Si vacancy with added 2 H near the interface of nitrided SiO2 on 4H-SiC(11-20), 2.2 Å from interface 1, 4H-SiC side by HSE06 (remark: one site in one model; the defect moves or rebonds away from this site; includes a wider rearrangement of the stack; not checked against measurements) → passivation reaction energy referenced to H2 molecules, with the Fermi level at midgap of 4H-SiC (negative = exothermic) -3.03 eV
O vacancy with added 2 H near the interface of SiO2 on Si(001) (model 3), in the amorphous SiO2, 0.4 Å away from interface 1 by HISS (remark: one site in one model; not checked against measurements) → ΔE_rxn for passivation (ref. molecular H2, EF at Si midgap, neg. = exothermic) -0.61 eV
V_O carrying 2 extra H atoms near the Al2O3/GaN(0001) heterointerface, 4.8 Å inside the a-Al2O3 layer, measured from interface 1 with the Ga-face (0001) of GaN by r2SCAN (remark: one site in one model; a lower state of another sort isn't counted; a lower structure may be missing; not checked against measurements) → passivation energy referenced to molecular H2 (negative = exothermic, EF at mid-gap of GaN) -1.33 eV